First-principles data

HgTl2F2 (I4/mmm), neutral Hg-on-Tl antisite, 25-atom cell, from the pure elements by optB88-vdW (remark: doubtful: it includes the strain energy of another functional's geometry) => formation energy E_f 1.8 eV
Hf2Mo3Cr (R-3m), neutral Mo on the Cr site, 24-atom cell, chemical potentials of the pure elements by MACE-MPA-0 (machine-learned potential) => formation energy E_f -0.3 eV